{"compound": "Hf2SbSe6", "space_group": "C2/m, #12", "method": "r2SCAN+rVV10", "colour CIELAB (L*)": 62, "colour CIELAB (a*)": 7, "colour CIELAB (b*)": -2, "colour CIELAB (C*)": 7}